formula	method	remark	first-neighbour Al distance at the step foot [Å]	unsigned Hirshfeld atomic spin moment at the foot of the step [μB]
a single W adatom at a close-packed step of Al(100)	r2SCAN+rVV10	the adatom is metastable, as it's lower once it enters or rearranges the surface	2.47	0.21